HfO2 (Pca21), Zr on Hf's site next to Zr on Hf's site, charge -1, spin 1/2, about C1 symmetry, nucleus: Zr with 7 O at 2.08 to 2.40 Å, part of the defect, 3.23 Å from the atom with the most spin by PBEsol on HSE06 geometries (remark: hardly checked against measurements for such a metal; the electron may be partly the host's own; the orbital term is left out, and may be large; the isotropic part lacks core polarization) -> b(⁹¹Zr) (axial hf coupling, A∥ = a + 2b) -9.01 MHz
Rh(acac)3* → Rh(acac)2* + acac* on O-precovered Rh(211) (5.6 O/nm²), 1.78 nm² cell, acac: acetylacetonate by r2SCAN+rVV10//rev-vdW-DF2 (remark: the same calculation in rev-vdW-DF2 missed its lab check on clean surfaces' barriers; any barrier to entering the layer is left out; DFT didn't follow the whole path; the slab's lower magnetic state isn't used) -> energy of the activated complex relative to the reactant in the gas phase -0.83 eV
reaction AlH(CH3)2* → AlH(CH3)* + CH3* on Al-terminated θ-CuAl2(001) precovered with 3.8 (Cp) per nm², 1.83 nm² cell by RPBE//rev-vdW-DF2 (remark: this method puts whole depositions too far uphill; the surface itself rearranges; an adsorbed state may be short-lived; the search may have missed a lower arrangement of the layer) -> energy change of the surface reaction, each species adsorbed on its own 1.49 eV
In3AlAs4 (P-43m), Re on In's site, an ordered alloy by DD-RSH-CAM (remark: spin-orbit coupling matters here, and is left out; less sure for a partly filled d or f shell; a charge may not be stable) -> (+2/+1) defect level above the top of the valence band 0.17 eV, (+2/+1) defect level below the bottom of the conduction band 0.99 eV
amorphous In-Zn oxide (In:Zn = 5:1), O atom (bonded to 3 In and 1 Zn; 3.81 Å from the defect) at an O vacancy holding two H (charge +2; as one H on metal and a hydroxyl; the missing O was bonded to 2 In and 1 Zn; nearest metals Zn at 1.8 Å, In at 2.2 Å, In at 2.5 Å, In at 3.4 Å and In at 3.4 Å) by LAK on r2SCAN geometries (remark: such values missed their lab check; a learned potential made the glass) -> electric quadrupole coupling constant C_Q of the O-17 nucleus 2.97 MHz
the reactant complex of the gas-phase protolysis MoBr4 + N2H4 → Mo(NH2NH)Br3 + HBr, triplet by ωB97X-D3(BJ) -> separation of the hydrogen and bromine atoms between which the reaction forms a bond 2.74 Å, Mayer bond order of the H–Br bond formed in the reaction 0.03
aqueous [Y(C6H4O2)(OH)(H2O)5], dodecahedral, singlet, ligand bound by 2 phenolic O; ligand, in any protonation state: catecholate by B3LYP-D4/C-PCM with no outer waters -> largest harmonic wavenumber 3839 cm-1
amorphous indium gallium zinc oxide with an atomic ratio of In:Ga:Zn = 1:1:2, O atom (bonded to 2 In and 2 Zn; 2.88 Å from the defect) at an O vacancy holding one H (charge +1; as H on metal; the missing O was bonded to 1 Ga and 3 Zn; nearest metals Zn at 1.8 Å, Zn at 1.8 Å, Zn at 2.2 Å, Ga at 2.7 Å and Zn at 3.3 Å) by r2SCAN meta-GGA (remark: such values missed their lab check; a learned potential made the glass) -> electric quadrupole coupling constant C_Q of the O-17 nucleus 1.62 MHz, quadrupolar asymmetry 0.30
niobium (110) surface, bare before adsorption, with 1.1 × 10¹⁴ O atoms/cm² adsorbed, 0.92 nm² cell by r2SCAN+rVV10 (remark: from a provisional projection) -> baseline mean ICOHP per surviving Nb–Nb back bond, prior to modification, surface Nb that goes on to bond 1 added O -2.13 eV, bond-averaged ICOHP for intact back bonds from surface Nb with 1 added O to neighboring Nb, after modification -1.82 eV
amorphous indium gallium zinc oxide with an atomic ratio of In:Ga:Zn = 2:1:2, O atom (bonded to 1 In and 2 Ga; 2.95 Å from the defect) at an O vacancy with one H 2.9 Å away (charge -1; as H on metal; the missing O was bonded to 2 Ga and 1 Zn; the metals nearest to the vacant site are In at 2.1 Å, In at 2.1 Å, Zn at 2.2 Å, Zn at 3.3 Å and Ga at 3.4 Å) by LAK on r2SCAN geometries (remark: such values missed their lab check; a learned potential made the glass; it may ionize in a larger cell; metals trap two of the electrons, and in HSE06 such forms are almost never as stable as charge +1; includes a lasting rearrangement of the glass) -> electric quadrupole coupling constant C_Q of the O-17 nucleus 4.55 MHz
bare (110) surface of RuO2, ordered monolayer of the carboxylic acid C9H18O2 (R-COOH → RCOO* + H*, R = octyl, H* on a surface anion), 2.55 molecules per nm², 1 per cell by rev-vdW-DF2 (remark: this kind of calculation missed its lab check; r2SCAN+rVV10's magnetism here may be an artefact; without spin, though the layer may be magnetic) -> ML thickness (top atom of uncoated substrate to top atom of film, leaving out H) 6.8 Å
an O vacancy with added 2 H near the interface of amorphous SiO2 on amorphous InGaZnO4, 6.3 Å into the amorphous InGaZnO4 from interface 2 by TASK (remark: one site in one model; shallow levels aren't counted; the passivant doesn't stay bonded at the defect; includes a wider rearrangement of the stack; its depth differs with its charge) -> stable charge state at the a-InGaZnO4 VBM 4 e, q(E_F = E_CBM), a-InGaZnO4 2 e
(101)-oriented alpha-cristobalite SiO2 with a silanol number of 4.9 OH/nm2 (all single silanols), reaction O-SiH(NMe2)(OH)* + H2O → O-SiH(OH)2* + HNMe2 (co-reactant's ligand exchange; following O-H* + SiH(NMe2)3 → O-SiH(NMe2)2* + HNMe2 and then O-SiH(NMe2)2* + H2O → O-SiH(NMe2)(OH)* + HNMe2; the grafted Si is bonded to one O of the surface), 1.63 nm² cell by HSE06-D3(BJ)//r2SCAN+rVV10 with a CCSD(T) cluster correction (remark: r2SCAN+rVV10 missed its lab check on barriers; a higher saddle may lie on the way; the by-product is still bonded) -> reverse barrier from the adsorbed products 0.30 eV
reaction TiI4* → TiI3* + I* on Al-terminated γ-TiAl(110) precovered with 8.8 H per nm², 1.37 nm² cell by RPBE//rev-vdW-DF2 (remark: it binds differently on the clean surface; DFT didn't follow the whole path; the clean surface's value is doubtful) -> coverage-induced shift of the transition-state energy from its clean-surface value, both relative to the gas phase -1.45 eV
oxygen vacancy (V_O) in amorphous indium gallium zinc oxide with In:Ga:Zn = 1:2:1, 171-atom sample no. 8 by HISS (remark: a learned potential made the glass; not checked against measurements) -> depth of the thermodynamic transition level ε(+2/0) below the CBM, using the most stable site for each charge 0.39 eV
β-Ga2O3 (C2/m), Zr at the Ga position adjacent to a Ga vacancy, on the Ga site with 4 O neighbours at a mean 1.84 Å and the Ga site with 6 O neighbours at a mean 2.00 Å, net spin 1 μB at charge -1 and 0 μB at charge -2, in a metastable form at charge -1 and -2 by HISS (remark: one charge is never the lowest (negative U); the host also self-traps holes; such barriers missed their lab check, and real ones can be far lower) -> nonradiative hole capture barrier in the Marcus approximation, charge state -2 before capture 0.33 eV
Mg at the Σ = 9 (114)[1-10] symmetric tilt grain boundary in bcc W, substituting for W, 4.69 solute atoms per nm² by r2SCAN meta-GGA -> nearest-neighbour Mg–W spacing (minimum) 2.77 Å, Q_Bader of solute Mg 1.61 e, increase in normal expansion over the pure, solute-free grain boundary 0.07 Å
amorphous indium gallium zinc oxide with an atomic ratio of In:Ga:Zn = 5:1:6, O atom (of a hydroxyl; neighbours Zn at 2.01 Å (which has 4 O), In at 2.21 Å (6 O), In at 2.22 Å (6 O); H at 0.984 Å; 0.98 Å from the defect) at interstitial H (charge +1; as a hydroxyl; nearest metals Zn at 2.4 Å, Ga at 2.5 Å, In at 2.7 Å, In at 2.7 Å and In at 3.0 Å) by HSE06 ΔSCF on r2SCAN geometries (remark: a learned potential made the glass; includes a lasting rearrangement of the glass; without the cell's charged background, about 0.2 eV higher per unit of positive charge) -> O 1s binding energy relative to the average for oxygen in the defect-free film 1.86 eV
indium gallium oxide (amorphous, 1 In per 1 Ga), H atom (neighbours Ga at 1.61 Å (which has 3 O), In at 2.07 Å (5 O); nearest O at 2.57 and 2.65 Å) at an O vacancy holding one H (charge 0; as H on metal; the missing O was bonded to 1 In and 2 Ga; nearest metals Ga at 1.8 Å, In at 2.1 Å, Ga at 2.8 Å, In at 3.5 Å and Ga at 3.7 Å) by HSE06 on r2SCAN geometries (remark: a learned potential made the glass; it may ionize in a larger cell; this form is never the stable one in HSE06) -> atomic s spin population ρ_s in the PAW sphere 0.005 electrons
wurtzite BeO with Zn on 25% of the cation sites, stress-free, one quasi-random Be36Zn12O48 cell by r2SCAN+rVV10 -> density 4.110 g/cc, ω_eff,⊥ of the polar phonons (⊥ c) 605 cm-1, ω_eff,∥ of the polar phonons (∥ c) 573 cm-1
rutile GeO2 (P42/mnm), Au on Ge's site, net spin 1 μB at charge 0 and 2 μB at charge -1 by DD-r2SCAN (remark: such values missed their lab check) -> vertical emission energy for radiative capture of an electron by the defect in charge state 0 0.66 eV, vertical photoionisation energy for electron release from charge state -1 3.11 eV, E_em for hole capture at q = -1 (vertical, if radiative) 1.89 eV, vertical optical ionization energy, hole to the valence band, initial charge state 0 4.33 eV
amorphous indium gallium zinc oxide with an atomic ratio of In:Ga:Zn = 4:1:1, In atom (bonded to 5 O; 3.17 Å from the defect) at an O vacancy holding two H (charge 0; as two H on metals; the missing O was bonded to 4 In; nearest metals In at 2.1 Å, In at 2.2 Å, In at 2.3 Å, In at 2.4 Å and Ga at 3.2 Å) by HSE06 on r2SCAN geometries (remark: such values missed their lab check, which had only other elements; a learned potential made the glass) -> QCC C_Q for In-115 223 MHz
amorphous Al2O3 between TiN(001) electrodes, O atom (bonded to 3 Al at 1.73 to 1.82 Å; 2.7 Å from the defect's centre; 3.8 Å into the amorphous Al2O3 from the electrode's outer plane) at interstitial O (1.9 Å into the amorphous Al2O3 from the electrode's outer plane) in a stack by PBEsol ΔSCF on r2SCAN geometries (remark: atoms' shifts narrowly missed their lab check; one small model of the interface; the stack has a lower, rebuilt form; includes a wider rearrangement of the stack; the oxide's binding energies are probably too high) -> O 1s XPS peak position in binding energy (E_F = 0, calibrated to one measured peak) 532.45 eV
gas-phase dissociative ionization e⁻ + CrO2(OEt)2 → CrO2(OEt) + OEt⁺ (rearranged) + 2 e⁻ by ωB97M-V//ωB97X-D3(BJ) (remark: not checked against measurements; the double hybrid and the other functionals disagree) -> reaction threshold energy from thermochemistry at 0 K 9.04 eV
As vacancy in the interfacial region between HfO2 and the In-terminated InAs(001) substrate, 1.9 Å into the InAs from interface 1, the upper cation-terminated (001) face of InAs against HfO2, at a site bonded to 4 In, Fermi level at the VBM of InAs, against grey As by HISS (remark: one site in one model; not checked against measurements) -> formation energy, charge state +3 1.53 eV, formation energy, charge state +2 2.00 eV, formation energy, charge state 0 3.18 eV, formation energy, charge state -4 8.74 eV
the reaction Si2H6* → SiH3SiH2* + H* on Si-terminated IrSi(011) (axes b < a < c) precovered with 4.4 PF3 per nm², 1.57 nm² cell by harmonic transition-state theory on optB88-vdW//rev-vdW-DF2 (remark: the same calculation in rev-vdW-DF2 missed its lab check on clean surfaces' barriers; the saddle has no imaginary mode on a rigid slab; any barrier to entering the layer is left out) -> log10 γ (reaction probability per gas-phase collision with the surface, no blocking by the layer, 300 °C) -2.9
near-interface O dangling bond bonded to three Hf for a-HfO2 on 1L-MoS2, 1.4 Å into the amorphous HfO2 from interface 2, total charge 0, reaction: O-H + H′2 → O-H′ + HH′ by r2SCAN+rVV10 (remark: one path at one site in one model; not checked against measurements) -> initial-state energy relative to the isolated neutral passivated site and gas-phase H2 0.33 eV, relative energy of the final state (zero = neutral passivated site alone + H2 gas) 0.33 eV
HCO adsorbed on Mo(110) precovered with 1.1 PhMe per nm², 1.75 nm² cell by rev-vdW-DF2 -> net adsorbate charge (Bader partitioning of the electron density) -1.21 e, Δφ on adsorption -0.02 eV, highest harmonic wavenumber of the adsorbate 2928 cm-1
Al(CH3)2ClF* → Al(CH3)2F* + Cl* on Al/Ru-terminated RuAl(110) by harmonic transition-state theory on RPBE//rev-vdW-DF2 (remark: an adsorbate has partly split) -> lg(k_fwd/s⁻¹) at 200 °C 12.6, lg(k_fwd/s⁻¹) at 300 °C 12.6, lg(k_fwd/s⁻¹) at 400 °C 12.6
wurtzite GaN (P63mc), B on Ga's site next to interstitial Li, charge +1, Cs symmetry by RPBE at r2SCAN's lattice -> smallest bond length r(Li–N) at the defect centre 1.880 Å, smallest bond length r(B–N) at the defect centre 1.583 Å
BiSbTe3 (P2/m), interstitial Ta, an ordered alloy by G0W0 from r2SCAN + r2SCAN+rVV10 relaxation energies (remark: an unsure finite-size correction; a lower state may be missing; spin-orbit coupling matters here, and is left out; less sure for a partly filled d or f shell; a charge may not be stable; not converged with the cell's size; not checked against measurements) -> (+5/+3) defect level above the top of the valence band 0.14 eV, (+3/+2) defect level above the top of the valence band 0.38 eV
gas-phase abstraction Rh(acac)(cod) + CH3 → Rh(CH3C(O)CHC(CH2)O)(cod) + CH4, acac: acetylacetonate, cod: 1,5-cyclooctadiene by PBE0-D3(BJ)//ωB97X-D3(BJ) (remark: the same calculation in ωB97M-V missed its lab check on activation energies) -> enthalpic barrier at 298 K from infinitely separated reactants along the doublet reaction path 23.7 kJ/mol